Computed values

NbW2MoSe8 [Pmm2] was studied in rev-vdW-DF2, where its density of states N(E) averaged over approximately EF ± 0.4 eV equals 0.275 states/eV per atom.
Within DFT (PBEsol), NbSb5O6 [I4/mmm] is found to have a density of states N(E) averaged over approximately EF ± 0.4 eV of 0.248 states/eV per atom and a highest zone-center phonon frequency of the computed cell of 454.9 cm⁻¹.
Within DFT-LDA, Pb_Sb in Bi2SbSe3 [P-3m1] (1 in 4) is found to have a density of states N(E) averaged over approximately EF ± 0.4 eV of 0.527 states/eV per atom.
PtRu3O8 [Cmmm] was studied in DFT (PBE) (remark: doubtful: the average over energy may be far from the value at the Fermi level itself, and can even change the other way), where its density of states N(E) averaged over approximately EF ± 0.4 eV equals 0.509 states/eV per atom.
Within optB88-vdW, TaWSe2Te2 [P3m1] (under +2% of biaxial strain in the (0001) plane) (remark: doubtful) is found to have a density of states N(E) averaged over approximately EF ± 0.4 eV of 0.405 states/eV per atom.
TiHf2CN2 [Imm2] was studied in DFT (PBEsol), where its density of states N(E) averaged over approximately EF ± 0.4 eV equals 0.302 states/eV per atom.
Within r2SCAN meta-GGA, Nb3TaP4 [Pmm2] (under -1.2% of biaxial strain in the (010) plane ({100} on the underlying tetragonal axes)) (remark: doubtful: the average over energy may be far from the value at the Fermi level itself, and can even change the other way) is found to have a density of states N(E) averaged over approximately EF ± 0.4 eV of 0.189 states/eV per atom.
Ni2Co2W3Mn [Fmm2] was studied in r2SCAN meta-GGA, where its density of states N(E) averaged over approximately EF ± 0.4 eV equals 0.849 states/eV per atom.
Within r2SCAN meta-GGA, Zr substituting for Hf in HfMoN2 [P-6m2] (11.1% Zr) is found to have a density of states N(E) averaged over approximately EF ± 0.4 eV of 0.259 states/eV per atom.
I_Te (site 3 of 4) in WTe2 [Pmn21] (1 in 16) was studied in optB86b-vdW, where its density of states N(E) averaged over approximately EF ± 0.4 eV equals 0.316 states/eV per atom.
C_N (next to 2 Mo and 4 Nb) in MoNbN2 [Pmm2] (25% C) was studied in r2SCAN meta-GGA, where its density of states N(E) averaged over approximately EF ± 0.4 eV equals 0.228 states/eV per atom.
Within PBE+D3(BJ), I_Br in RuBr3 [P63/mcm] (1 in 18) is found to have a density of states N(E) averaged over approximately EF ± 0.4 eV of 0.604 states/eV per atom.
MoTaSe4 [P-6m2] was studied in PBE+D3(BJ), where its density of states N(E) averaged over approximately EF ± 0.4 eV equals 0.364 states/eV per atom.
B20 PtAl [P213] was studied in LAK (remark: doubtful), where its density of states N(E) averaged over approximately EF ± 0.4 eV equals 0.151 states/eV per atom.
Neutral N_i in Au4Y3 [R-3] (28-atom cell) was studied in DFT (PBEsol), where its density of states N(E) averaged over approximately EF ± 0.4 eV equals 0.572 states/eV per atom.
Within DFT (PBE), TiPtSe4 [P-3m1] is found to have a density of states N(E) averaged over approximately EF ± 0.4 eV of 0.305 states/eV per atom.
Within rVV10, MoWS2Te2 [Pm] (remark: doubtful: the average over energy may be far from the value at the Fermi level itself, and can even change the other way) is found to have a density of states N(E) averaged over approximately EF ± 0.4 eV of 0.312 states/eV per atom.
Neutral V_P (next to 6 Os and 3 Ti) in OsTiP [P31m] (27-atom cell) was studied in SCAN, where its density of states N(E) averaged over approximately EF ± 0.4 eV equals 0.464 states/eV per atom.
Within LAK, neutral Ti_Ir in IrTiSi2 [P21/m] (32-atom cell) is found to have a density of states N(E) averaged over approximately EF ± 0.4 eV of 0.475 states/eV per atom.
Within DFT (PBEsol), neutral V_Zr (site 1 of 3) in Zr5CN4 [R-3m] (30-atom cell) is found to have a density of states N(E) averaged over approximately EF ± 0.4 eV of 0.242 states/eV per atom.
B substituting for C in Nb2CAs MAX phase [P63/mmc] (1 in 8) was studied in r2SCAN meta-GGA, where its density of states N(E) averaged over approximately EF ± 0.4 eV equals 0.320 states/eV per atom.
Neutral V_Hf in NbHfN2 [P3m1] (36-atom cell) was studied in DFT (PBE), where its density of states N(E) averaged over approximately EF ± 0.4 eV equals 0.288 states/eV per atom.
Within optB88-vdW, neutral V_Te (site 4 of 7) in Mo3WSTe7 [Pm] (48-atom cell) is found to have a density of states N(E) averaged over approximately EF ± 0.4 eV of 0.367 states/eV per atom.
NbWMo2S8 [Pmm2] was studied in r2SCAN+rVV10, where its density of states N(E) averaged over approximately EF ± 0.4 eV equals 0.214 states/eV per atom.
ZrHf3N4 [Pm-3m] was studied in r2SCAN meta-GGA, where its density of states N(E) averaged over approximately EF ± 0.4 eV equals 0.305 states/eV per atom, its shear modulus (VRH average) equals 165.9 GPa, its E_Hill equals 416.8 GPa, its energy of mixing ΔE_mix (reference states: ZrN and HfN, both in space group Fm-3m) equals 3.380 meV/atom, its VRH Poisson's ratio equals 0.256 and its speed of sound (longitudinal, polycrystalline) equals 6.442 km/s.
Neutral N_C in Zr4CN3 [R-3m] (32-atom cell) was studied in DFT (PBEsol), where its density of states N(E) averaged over approximately EF ± 0.4 eV equals 0.289 states/eV per atom.
Zn substituting for Si (next to 1 Nb, 5 Pt and 2 Si) in NbPt2Si3 [Pmc21] (1 in 12) was studied in r2SCAN+D3(BJ)-ATM+SOC, where its density of states N(E) averaged over approximately EF ± 0.4 eV equals 0.375 states/eV per atom.
MoWSi4 [P21/m] was studied in DFT (PBEsol), where its density of states N(E) averaged over approximately EF ± 0.4 eV equals 0.120 states/eV per atom.
Ga_Al in AlMoB MAB phase (1 in 10) was studied in DFT (PBE), where its density of states N(E) averaged over approximately EF ± 0.4 eV equals 0.223 states/eV per atom.
Neutral Si_Ge in Si2GeC [P-4m2] (32-atom cell) was studied in optB88-vdW, where its density of states N(E) averaged over approximately EF ± 0.4 eV equals 0.181 states/eV per atom.
Neutral Co_Si (next to 2 Co and 2 Ni) in NiCo3Si8 [Cmmm] (24-atom cell) was studied in r2SCAN meta-GGA, where its density of states N(E) averaged over approximately EF ± 0.4 eV equals 0.323 states/eV per atom, its spin polarisation of the electronic states near the Fermi level equals 4.37 %, its total spin magnetic moment of the cell equals 2.629 μ_B and its largest local magnetic moment (spin contribution) equals 1.871 μ_B.
Mn substituting for Cr in NbCrP [Pnma] (1 in 8) was studied in DFT (PBE), where its density of states N(E) averaged over approximately EF ± 0.4 eV equals 0.747 states/eV per atom, its spin polarisation of the electronic states near the Fermi level equals 10.02 %, its total spin magnetic moment of the cell equals 11.65 μ_B and its largest local magnetic moment (spin contribution) equals 1.809 μ_B.